underdense amorphous InGaZnO4 of density 5.53 g/cm³, Zn atom (bonded to 5 O; 2.50 Å from the defect) at an O vacancy (charge +2; the missing O was bonded to 2 In and 2 Zn; nearest metals In at 2.0 Å, Zn at 2.5 Å, In at 2.6 Å, Zn at 3.1 Å and Zn at 3.3 Å)
functional: HSE06 on r²SCAN geometries
remark: such values missed their lab check; a learned potential made the glass; includes a lasting rearrangement of the glass
⁶⁷Zn NQCC (C_Q): -17.3 MHz